## ZnCu4NiMg2 [P4/mmm]
r2SCAN meta-GGA results
free-carrier plasma frequency: 6.78 eV
root-mean-square Fermi velocity: 8.14 ×10⁵ m/s
product of resistivity and mean free path: 8.95 ×10⁻¹⁶ Ω m²
min. plasma freq.: 6.65 eV
maximum plasma frequency: 6.85 eV
ρ × λ (best axis): 8.84 ×10⁻¹⁶ Ω m²

## FeUO4 [Pca21]
r²SCAN+U results
T_N: 20 K
T_MF: 57 K
Curie-Weiss temperature θ_CW: 41 K
spin-wave bandwidth: 14 meV
fastest spin-wave speed: 1.0 km s⁻¹
magnon velocity (minimum): 0.18 km s⁻¹
expt.: FeUO4 (orthorhombic Pbcn): Néel temperature = 55 K (upper transition, to non-collinear antiferromagnetic state)

## HgGdRbS3 [Cmcm]
r²SCAN+rVV10 results
Rb 4p orbital occupancy per atom: 6.0
Rb 4p-band center vs. VBM (occupied states): -10.20 eV
Gd 5d orbital occupancy per atom: 1.9
Gd 4f orbital occupancy per atom: 7.1
Gd 4f-band center vs. VBM (occupied states): -4.06 eV
Hg 5d orbital occupancy per atom: 9.9

## C13H7Cl2F4Hg2NO2 [P21]
r²SCAN+rVV10 results
average Bader volume of F: 15.6 Å^3

## 3R-Lu2CCl2
r²SCAN+rVV10 results
rate of change of the band gap with pressure: -27.2 meV/GPa
calculated band gap volume deformation potential: 0.98 eV
calculated derivative of the smallest direct gap with respect to ln V: 0.98 eV
bulk modulus: 36.0 GPa

## Mn8WNb3 [P3m1]
r2SCAN meta-GGA results
mean Bader effective charge Q_B of Nb: 0.71 e
mean Bader effective charge Q_B of W: -0.38 e
mean Bader effective charge Q_B of Mn: -0.22 e

## C2H2K2N8O5 [Pnna]
HSE06 hybrid DFT results
calculated E_gap: 2.5 eV

## TaAg2SbO6 [Fm-3m]
HSE06 hybrid DFT results
calculated E_gap: 3.5 eV

## MgCa3 [P4/mmm]
r2SCAN meta-GGA results
remark: metallic, and in good metals electrons carry most of the heat
bulk/shear modulus ratio: 1.89
longitudinal sound velocity v_L: 4.75 km s⁻¹
transverse sound velocity: 2.64 km s⁻¹
Debye sound velocity v_D: 2.94 km s⁻¹
θ_Debye: 262 K
minimum lattice contribution to the thermal conductivity: 0.50 W/m-K

## GaRh4MgSc2 [R-3m]
r2SCAN meta-GGA results
scandium electric field gradient (V_zz): 0.08 ×10²¹ V/m²
EFG asymmetry parameter η at the Sc site: 0.00
Sc NQCC (absolute value): 0.411 MHz
frequency of the uppermost Sc NQR line: 0.088 MHz
magnesium electric field gradient (V_zz): 0.14 ×10²¹ V/m²
EFG asymmetry parameter η at the Mg site: 0.00

## Al4AgSr3 [Pmmn]
r2SCAN meta-GGA results
free-carrier plasma frequency: 2.71 eV
root-mean-square Fermi velocity: 4.25 ×10⁵ m/s
product of resistivity and mean free path: 35.1 ×10⁻¹⁶ Ω m²
min. plasma freq.: 0.68 eV
maximum plasma frequency: 3.59 eV
ρ × λ (best axis): 24.3 ×10⁻¹⁶ Ω m²

## ZnLaSi [I-4m2]
r2SCAN meta-GGA results
magnetisation μ_0M: 0.039 T
spin polarization at E_F: 9 %